Relaxed structures from a DFT study of the reaction O-Zr(NEtMe)3* + O3 → O-Zr(NEtMe)2(NMeCHMe-OOOH)* (oxidant's insertion; following O-H* + Zr(NEtMe)4 → O-Zr(NEtMe)3* + HNEtMe; the grafted Zr is bonded to one O and one OH of the surface) on α-cristobalite SiO2(101) with 4.9 single silanols per nm²

They can include metastable forms and reference structures, such as a clean host or a free molecule. Learned potentials proposed many of the starting structures, and made any amorphous part.

A slab (C9H39N3O67Si32Zr), relaxed in r2SCAN+rVV10 with the first 40 atoms held:
151
Lattice="12.8567 0 0 -2.0524 12.6918 0 0 0 27.5" pbc="T T F"
H 7.08 2.814 6
H 3.353 5.987 6
H -0.375 9.16 6
H 8.755 12.333 6
H 1.73 0.184 6.474
H 10.859 3.357 6.474
H 7.132 6.53 6.474
H 3.405 9.703 6.474
O 5.86 1.102 7.332
O 2.133 4.275 7.332
O 11.262 7.448 7.332
O 7.535 10.621 7.332
Si 6.589 2.542 7.355
Si 2.862 5.715 7.355
Si -0.866 8.888 7.355
Si 8.264 12.061 7.355
Si 2.254 0.295 7.843
O 9.267 0.518 7.773
Si 11.383 3.467 7.843
O 5.539 3.691 7.773
Si 7.656 6.64 7.843
O 1.812 6.864 7.773
Si 3.929 9.813 7.843
O 10.941 10.037 7.773
O 0 2.816 7.898
O 9.129 5.989 7.898
O 5.402 9.162 7.898
O 1.675 12.335 7.898
Si 5.232 0.017 8.345
O 2.383 1.84 8.29
Si 1.505 3.19 8.345
O 11.512 5.013 8.29
Si 10.634 6.363 8.345
O 7.785 8.186 8.29
Si 6.907 9.536 8.345
O 4.058 11.358 8.29
O 7.806 2.577 8.414
O 4.078 5.75 8.414
O 0.351 8.923 8.414
O 9.481 12.096 8.414
Si 9.1 1.718 8.85
Si 5.383 4.895 8.843
Si 1.651 8.061 8.847
O 10.407 2.669 8.867
O 6.68 5.855 8.861
O 2.949 9.022 8.863
Si 10.781 11.239 8.86
O -0.773 12.192 8.863
O 5.226 0.645 9.831
O 1.518 3.796 9.842
O 10.675 7.015 9.818
O 6.918 10.213 9.814
O 8.851 1.147 10.341
O 5.234 4.309 10.336
O 1.48 7.419 10.319
O 10.602 10.686 10.37
O 9.283 5.312 11.233
O 5.455 8.552 11.186
Si 4.579 0.483 11.298
Si 0.895 3.567 11.313
Si 10.028 6.748 11.264
Si 6.263 9.95 11.259
O 0.135 2.143 11.357
O 1.719 11.776 11.37
O 3.633 1.739 11.63
O -0.138 4.776 11.632
O 8.977 7.927 11.603
O 5.242 11.134 11.673
Si 9.415 1.326 11.848
Si 5.743 4.577 11.848
Si 1.969 7.677 11.839
Si 11.083 10.866 11.912
O 10.873 0.666 11.954
O 7.199 3.938 12.125
O 3.446 7.078 12.12
O 2.082 9.258 12.106
O -0.305 10.239 12.138
O 9.56 2.883 12.25
O 5.886 6.155 12.159
Si 4.991 7.486 12.319
O 5.795 0.514 12.375
Si 12.366 1.088 12.432
O 2.063 3.658 12.43
Si 8.754 4.274 12.366
O 11.188 6.791 12.39
O 7.434 9.931 12.374
Si 1.248 10.613 12.403
O -1.681 12.411 12.363
Si 8.751 9.064 12.734
Si 3.428 2.854 12.803
O 4.682 3.881 12.827
Si -0.348 5.924 12.753
O 0.925 6.921 12.821
O 10.028 10.044 12.837
Si 5.027 12.314 12.752
O 8.385 0.565 12.852
O 8.987 4.949 13.835
O 5.245 8.156 13.787
O 12.282 1.745 13.892
O 1.573 11.058 13.907
H 6.171 8.164 14.072
H 9.901 4.924 14.155
O -0.7 5.254 14.198
O 8.381 8.345 14.155
O 4.634 11.685 14.228
O 3.321 2.2 14.253
H 8.739 7.461 14.296
H -0.283 4.413 14.418
H 4.843 10.754 14.396
H 2.703 8.338 14.54
H 0.129 1.711 14.594
H 6.142 1.651 14.573
H 2.397 2.284 14.789
H -0.797 10.174 15.054
O 1.324 2.145 15.616
H 2.486 6.964 15.623
C 2.487 8.053 15.569
H 10.69 11.165 15.593
Zr 2.351 11.545 15.645
H 4.186 1.527 15.686
C 6.188 1.661 15.66
O 0.063 12.588 15.7
H 1.485 8.409 15.817
C -1.281 10.623 15.923
H 7.063 1.1 15.989
H 6.286 2.701 15.974
N 4.949 1.057 16.2
H 4.517 8.226 16.243
N 3.58 10.091 16.365
O 1.89 1.286 16.481
C 3.533 8.648 16.489
H 11.264 9.827 16.602
C -0.32 11.569 16.626
H 5.585 10.452 16.972
N 0.936 10.982 17.027
C 4.551 10.717 17.238
H 4.498 11.815 17.164
H 3.55 3.104 17.4
H 3.329 8.368 17.535
H -0.826 12.056 17.476
C 4.768 1.345 17.65
H 5.262 3.472 17.679
H 0.33 9.103 17.819
C 4.445 2.801 17.944
H 3.956 0.71 18.009
C 0.846 10.03 18.105
H 5.683 1.035 18.165
H 4.394 10.457 18.295
H 1.844 9.759 18.448
H 4.251 2.923 19.011
H 0.297 10.456 18.958

A slab (C9H39N3O67Si32Zr), relaxed in r2SCAN+rVV10 with the first 40 atoms held:
151
Lattice="12.8567 0 0 -2.0524 12.6918 0 0 0 27.5" pbc="T T F"
H 7.08 2.814 6
H 3.353 5.987 6
H -0.375 9.16 6
H 8.755 12.333 6
H 1.73 0.184 6.474
H 10.859 3.357 6.474
H 7.132 6.53 6.474
H 3.405 9.703 6.474
O 5.86 1.102 7.332
O 2.133 4.275 7.332
O 11.262 7.448 7.332
O 7.535 10.621 7.332
Si 6.589 2.542 7.355
Si 2.862 5.715 7.355
Si -0.866 8.888 7.355
Si 8.264 12.061 7.355
Si 2.254 0.295 7.843
O 9.267 0.518 7.773
Si 11.383 3.467 7.843
O 5.539 3.691 7.773
Si 7.656 6.64 7.843
O 1.812 6.864 7.773
Si 3.929 9.813 7.843
O 10.941 10.037 7.773
O 0 2.816 7.898
O 9.129 5.989 7.898
O 5.402 9.162 7.898
O 1.675 12.335 7.898
Si 5.232 0.017 8.345
O 2.383 1.84 8.29
Si 1.505 3.19 8.345
O 11.512 5.013 8.29
Si 10.634 6.363 8.345
O 7.785 8.186 8.29
Si 6.907 9.536 8.345
O 4.058 11.358 8.29
O 7.806 2.577 8.414
O 4.078 5.75 8.414
O 0.351 8.923 8.414
O 9.481 12.096 8.414
Si 9.097 1.719 8.839
O 10.407 2.666 8.867
Si 5.38 4.892 8.851
O 6.68 5.85 8.863
Si 1.652 8.067 8.857
O 2.956 9.019 8.863
Si 10.778 11.239 8.855
O -0.773 12.191 8.864
O 5.305 0.676 9.8
O 10.67 6.983 9.834
O 6.891 10.182 9.831
O 1.551 3.775 9.862
O 8.816 1.122 10.31
O 5.209 4.312 10.348
O 1.47 7.516 10.366
O 10.569 10.68 10.357
Si 4.605 0.394 11.213
O 9.246 5.282 11.245
O 1.827 11.643 11.173
O 0.104 2.11 11.267
Si 0.937 3.498 11.333
Si 10.033 6.698 11.284
O 5.552 8.453 11.267
Si 6.291 9.89 11.297
O 3.573 1.585 11.513
O -0.037 4.731 11.717
O 9.013 7.894 11.651
O 5.232 11.038 11.742
Si 9.398 1.286 11.805
O 10.847 0.596 11.869
Si 5.693 4.482 11.882
Si 1.966 7.723 11.897
Si 11.092 10.853 11.882
O -0.281 10.252 12.034
O 7.173 3.87 12.116
O 3.436 7.093 12.114
O 9.555 2.839 12.21
O 5.782 0.469 12.328
Si 12.325 1.059 12.328
O 5.796 6.038 12.303
O 2.079 9.278 12.312
O -1.685 12.404 12.334
Si 8.728 4.218 12.356
O 11.195 6.681 12.405
Si 4.983 7.428 12.396
O 7.492 9.928 12.378
Si 1.251 10.67 12.352
O 2.056 3.407 12.51
Si 5.021 12.281 12.747
O 8.38 0.528 12.814
Si 3.441 2.586 12.788
O 4.661 3.669 12.817
Si -0.306 5.895 12.809
Si 8.794 9.051 12.762
O 10.084 10.02 12.844
O 0.934 6.93 12.856
O 1.441 11.43 13.747
O 12.166 1.717 13.789
O 8.951 4.843 13.848
O 5.172 8.107 13.866
O 3.459 1.748 14.151
H 9.852 4.782 14.192
H 6.081 8.141 14.194
O 8.423 8.374 14.199
H 6.725 2.105 14.265
H 0.032 2.163 14.252
O -0.645 5.285 14.278
O 4.602 11.839 14.264
H 8.837 7.529 14.402
H 4.601 10.921 14.552
H 0.02 4.787 14.764
H 1.344 0.637 14.86
H 1.691 9.175 15.171
Zr 2.126 12.606 15.207
C 6.826 2.117 15.35
H 2.73 2.711 15.302
H 4.857 2.47 15.507
H 7.548 1.356 15.644
H 7.202 3.101 15.637
H 10.095 12.32 15.576
O 0.909 2.781 15.756
H -1.501 11.088 15.782
C 1.248 0.425 15.925
N 5.51 1.83 15.957
O 2.235 3.274 15.96
H 0.523 10.087 16.131
C -1.87 12.051 16.139
C 1.369 9.401 16.188
N 2.548 0.116 16.454
N 3.036 11.253 16.518
O 0.669 1.62 16.556
H 1.023 8.473 16.647
H 4.748 12.444 16.842
H 3.333 9.247 17.018
C 2.51 9.98 17.004
H 4.984 10.727 17.155
C 4.26 11.554 17.236
H 10.721 11.96 17.192
H 4.519 4.069 17.267
H 6.29 4.151 17.325
C 5.466 2.135 17.411
C 5.415 3.625 17.706
H 4.577 1.653 17.823
H 6.337 1.67 17.875
C 0.471 12.477 17.873
H 2.197 10.088 18.057
H -0.053 11.535 18.074
H 1.489 12.37 18.245
H 4.081 11.707 18.313
H 2.028 0.578 18.445
H 5.371 3.791 18.784

A slab (C9H39N3O67Si32Zr), relaxed in r2SCAN+rVV10 with the first 40 atoms held:
151
Lattice="12.8567 0 0 -2.0524 12.6918 0 0 0 27.5" pbc="T T F"
H 7.08 2.814 6
H 3.353 5.987 6
H -0.375 9.16 6
H 8.755 12.333 6
H 1.73 0.184 6.474
H 10.859 3.357 6.474
H 7.132 6.53 6.474
H 3.405 9.703 6.474
O 5.86 1.102 7.332
O 2.133 4.275 7.332
O 11.262 7.448 7.332
O 7.535 10.621 7.332
Si 6.589 2.542 7.355
Si 2.862 5.715 7.355
Si -0.866 8.888 7.355
Si 8.264 12.061 7.355
Si 2.254 0.294 7.843
O 9.266 0.518 7.774
Si 11.383 3.467 7.843
O 5.539 3.691 7.774
Si 7.656 6.64 7.843
O 1.812 6.864 7.774
Si 3.929 9.813 7.843
O 10.942 10.037 7.774
O 0 2.816 7.898
O 9.129 5.989 7.898
O 5.402 9.162 7.898
O 1.675 12.335 7.898
Si 5.232 0.017 8.345
O 2.383 1.84 8.29
Si 1.505 3.19 8.345
O 11.512 5.013 8.29
Si 10.634 6.363 8.345
O 7.785 8.186 8.29
Si 6.907 9.536 8.345
O 4.058 11.358 8.29
O 7.806 2.577 8.414
O 4.078 5.75 8.414
O 0.351 8.923 8.414
O 9.48 12.096 8.414
Si 9.099 1.719 8.842
O 10.408 2.668 8.867
Si 5.38 4.891 8.853
O 6.679 5.851 8.863
Si 1.651 8.067 8.856
O 2.956 9.018 8.863
Si 10.777 11.238 8.854
O -0.774 12.191 8.865
O 5.301 0.69 9.793
O 10.665 7.009 9.818
O 6.887 10.181 9.833
O 1.543 3.757 9.874
O 8.842 1.13 10.32
O 5.216 4.309 10.349
O 10.558 10.666 10.348
O 1.472 7.513 10.365
O 1.827 11.643 11.141
Si 4.6 0.396 11.203
O 9.27 5.286 11.223
Si 10.027 6.717 11.263
O 5.549 8.463 11.285
Si 6.293 9.898 11.304
O 0.108 2.128 11.351
Si 0.959 3.506 11.366
O 3.565 1.576 11.528
O 8.985 7.892 11.633
Si 9.415 1.303 11.819
O -0.004 4.75 11.75
O 5.243 11.053 11.753
O 10.857 0.603 11.918
Si 5.706 4.477 11.882
Si 1.97 7.731 11.893
Si 11.093 10.832 11.869
O -0.276 10.23 11.997
O 7.195 3.886 12.113
O 3.434 7.09 12.119
O 9.579 2.858 12.218
O 5.781 0.472 12.312
Si 8.75 4.237 12.349
O 5.794 6.036 12.299
O 2.098 9.29 12.289
Si 1.248 10.67 12.316
O -1.676 12.38 12.318
Si 12.345 1.04 12.382
O 11.204 6.735 12.363
Si 4.981 7.426 12.402
O 7.497 9.937 12.382
O 2.096 3.417 12.532
Si 5.026 12.306 12.744
O 8.376 0.563 12.819
Si 3.47 2.562 12.82
O 4.692 3.648 12.821
Si -0.318 5.938 12.807
Si 8.791 9.044 12.756
O 10.093 9.996 12.836
O 0.931 6.963 12.866
O 1.422 11.44 13.709
O 8.98 4.888 13.829
O 12.241 1.615 13.883
O 5.165 8.088 13.881
H 9.895 4.878 14.148
O 3.487 1.735 14.186
H 0.027 2.252 14.24
H 6.077 8.15 14.196
O 8.423 8.356 14.188
H 6.461 2.205 14.297
O -0.711 5.362 14.271
O 4.613 11.883 14.27
H 8.807 7.491 14.364
H 4.499 10.966 14.545
H -0.066 4.785 14.71
H 1.541 9.11 14.924
H 1.982 3.283 15.055
H 1.463 0.893 15.216
O 1.019 3.402 15.168
Zr 2.14 12.557 15.189
C 6.672 2.155 15.365
H 7.47 1.432 15.534
H 7.009 3.143 15.688
H 4.705 2.347 15.778
C 1.303 9.273 15.974
H 0.479 9.988 16.028
N 5.454 1.723 16.08
C 1.517 0.733 16.294
H 0.957 8.324 16.388
N 3.04 11.058 16.356
H 10.807 11.934 16.407
H 12.248 0.892 16.477
O 0.836 3.021 16.601
H 3.322 9.003 16.627
N 0.628 12.689 16.614
C 2.519 9.748 16.746
C 0.191 0.236 16.816
H 4.741 12.231 16.805
O 1.827 2.092 16.882
H 4.973 10.498 17.015
C 4.245 11.316 17.127
C 5.578 1.864 17.553
H 6.022 3.993 17.562
H 6.575 1.523 17.836
H 4.31 3.592 17.786
H 2.286 9.757 17.825
H 0.178 0.185 17.904
H 4.858 1.19 18.021
C 5.331 3.287 18.024
C 0.656 12.187 17.984
H -0.016 11.332 18.123
H 4.034 11.4 18.206
H 1.663 11.859 18.23
H 2.418 0.271 18.699
H 5.456 3.356 19.105
